1. Li₂PbGeCl₆ (space group R3): r2SCAN shifted to the HSE06 gap + spin-orbit coupling refractive index at long wavelengths 1.97, electronic permittivity 3.89, refractive index at 589 nm 2.04, birefringence at long wavelengths 0.015, birefringence at 589 nm 0.019, Abbe number 21
2. Ba2AcMoO6 (space group P21/c): r2SCAN+U Curie temperature 5.6 K, mean field temperature 9.8 K, Curie Weiss temperature 9.8 K, magnon bandwidth 17 meV